Simulation summary

We ran DFT (r2SCAN) on BaSr₂S₃ in C2/c (remark: doubtful) and found that its electron effective mass m* is 0.44 mₑ.
We ran r2SCAN+D3(BJ)-ATM on CCl2F3I in Cmce (+1.2% uniaxial strain along [001]) (remark: doubtful) and found that its electron effective mass m* is 3.20 mₑ.
When Ag₂UF₆ in P6̄2m is calculated with hybrid DFT (HSE06), the electron effective mass m* is 0.55 mₑ.
We ran rVV10 on C₁₂H₁₄N₄O₆Zn in P1̄ (at 1 GPa) and found that its electron effective mass m* is 1.76 mₑ.
We ran vdW-DF-C09 on BaAg2SiS3Se in Cmc21 and found that its electron effective mass m* is 0.20 mₑ.
We ran r2SCAN+D4 on nitronium nitrate (dinitrogen pentoxide) and found that its electron effective mass m* is 7.23 mₑ.
We ran hybrid DFT (HSE06) on Rb2ScSbS4 in P2/m and found that its electron effective mass m* is 0.40 mₑ.
We ran mBJ on 15R-silicon carbide (-1.6% uniaxial strain along [1-100]) and found that its electron effective mass m* is 0.39 mₑ. Measurements on unstrained SiC (15R, R3m) find an electron mass of 1 m_e.